Simulation summary

compound; system; functional; remark; length of the new Cl-Al bond in the product [Å]
fluorinated α-Al2O3(0001), with 15.3 F per nm²; ligand transfer F* + GaCl3 → Cl* + GaFCl2, which hands Cl to a top Al atom (originally bonded to 3 O and 3 F), 1.37 nm² cell; r²SCAN+rVV10; "a surface atom is also pulled from its site; the product has a lower form"; 2.05